Simulation summary

InP, Si at the P position, [defect] = 1×10²⁰ cm⁻³, q = -1, ignoring scattering from mobile carriers by r2SCAN + T-matrix and Boltzmann transport (remark: this method missed its lab check on dopants that give free carriers; the defect's scattering is probably a little low; the change in the bonds probably reaches beyond the atoms calculated) => mean phonon-defect scattering rate (0.5 THz) 0.0043 ns⁻¹, mean phonon-defect scattering rate (1 THz) 0.11 ns⁻¹, mean phonon-defect scattering rate (1.5 THz) 2.5 ns⁻¹, mean phonon-defect scattering rate (2 THz) 21 ns⁻¹, mean phonon-defect scattering rate (3 THz) 18 ns⁻¹